Calculated properties

Calculations on Mn<sub>2</sub>Cu<sub>2</sub>ZnAl in C2/m with r2SCAN yield a ΔE<sub>f</sub> of -0.2 eV per atom. With r2SCAN+rVV10, we obtain for Al<sub>2</sub>HfS<sub>5</sub> in C2/m a ΔE<sub>f</sub> of -1.4 eV per atom. Calculations on SnWO3 in R3m with r2SCAN+rVV10 yield a ΔE<sub>f</sub> of -1.7 eV per atom. With r2SCAN+rVV10, we obtain for Ag<sub>4</sub>PtSe<sub>3</sub> in C2/m a ΔE<sub>f</sub> of 0.0 eV per atom. With r2SCAN+rVV10, we obtain for Sn4As2Se in C2/m a ΔE<sub>f</sub> of -0.2 eV per atom. Calculations on Ba<sub>3</sub>HfSe<sub>5</sub> in P4/mbm with r2SCAN yield a ΔE<sub>f</sub> of -2.1 eV per atom. Calculations on CoSi2Bi in P4/nmm with r2SCAN+rVV10 yield a ΔE<sub>f</sub> of 0.1 eV per atom. With r2SCAN, we obtain for Fe<sub>4</sub>Rh in I4/m a ΔE<sub>f</sub> of -0.1 eV per atom. Calculations on Ti<sub>3</sub>Cu<sub>3</sub>Sb<sub>4</sub> in R-3m with r2SCAN+rVV10 yield a ΔE<sub>f</sub> of -0.3 eV per atom. With r2SCAN+rVV10, we obtain for AlGeBi in Pm a ΔE<sub>f</sub> of 0.1 eV per atom. With r2SCAN, we obtain for Pb2TiReO6 in C2/m a ΔE<sub>f</sub> of -2.0 eV per atom. Calculations on HfWO<sub>5</sub> in P4/nmm with r2SCAN+rVV10 yield a ΔE<sub>f</sub> of -2.9 eV per atom.